DFT results

## Fe3NiP4 (Pm)
optB88-vdW results
volume: 11.8 A^3/atom